Simulation summary

| Crystal | Symmetry | Method | Formation energy [eV per atom] |
|---|---|---|---|
| rhombohedral ordered InTe$_{0.5}$Se$_{0.5}$ | R3m | optB88-vdW | -0.39 |